Q: What does r²SCAN+D3(BJ) give for monoclinic MgHg5SeTe5 [Cm]?
A: The formation energy is -0.33 eV per atom.

Q: What does HISS give for a sheet of monoclinic HfZr2TiS8 [Pm] (2L)?
A: The ionization potential is 7.27 eV.